Simulation summary

BaAu2Ga2 [I4/mmm] / DFT (PBEsol) / near-Fermi-level density of states (DOS, window half-width ≈ 0.2 eV): 0.570 states/eV per atom / shear modulus (VRH average): 19.37 GPa / isotropic Young's modulus in the Voigt–Reuss–Hill (VRH) scheme: 53.28 GPa / elastic stiffness constant C11: 113.6 GPa / elastic stiffness constant C12: 39.58 GPa / elastic stiffness constant C13: 61.88 GPa
Ca2PtGaO6 [R-3], at 12 GPa / r²SCAN-L / near-Fermi-level density of states (DOS, window half-width ≈ 0.2 eV): 0.512 states/eV per atom